When WNb3 in P4/mmm (on the lattice of WMo3) is calculated with DFT (PBEsol), the mean nearest-neighbor separation is 2.716 angstrom and the mean bond length between the Nb site and its 8 nearest neighbours is 2.716 angstrom.